Formula; Symmetry; Case; Theory; Remark; Result
Sr2Pd3AsP2; No. 71; V_{Sr}^{0} defect (next to 4 As, 2 P and 8 Pd), 32-atom cell; r2SCAN; -; "mean outward shift of the defect site's first shell of neighbours -0.012 Å; largest shift of a host atom 0.080 Å"
Y2Ir3PtSi4; No. 21; Sn_{Si} defect (site 3 of 3), 1 in 12; PBEsol; -; substitution energy 1.56 eV
ordered In0.25Al0.75P0.75As0.25; No. 6; -; PET-OMat-S (machine-learned potential); -; bulk modulus 72 GPa
Pt2S2SeTe; Cm; neutral S-on-Pt antisite (next to 3 S, 1 Se and 2 Te), 36-atom cell, from the pure elements; r²SCAN+D3(BJ); -; formation energy 2.27 eV
PbSn2Te3; No. 71; V_{Pb}^{0} defect, 30-atom cell; HSE06; -; "calculated widest gap near the Fermi level 0.577 eV; calculated gap between filled and empty levels 0.000 eV"
Mg8SiGe3O16; Pm; -; OFR2; doubtful: it includes the strain energy of another functional's geometry; energy of mixing from Mg2SiO4 and Mg2GeO4 in the Pnma structure 2.204 meV/atom
Ta2OsRu; No. 5; -; PBEsol; -; "density of states within about 0.4 eV of the Fermi level 0.691 states/eV per atom; energy of mixing from TaRu and TaOs in the Imma structure -5.033 meV/atom"
Hf2Ti3Al2C3; R3m; neutral Ti vacancy (site 1 of 3), 40-atom cell, from the pure elements; PBEsol; -; formation energy 6.08 eV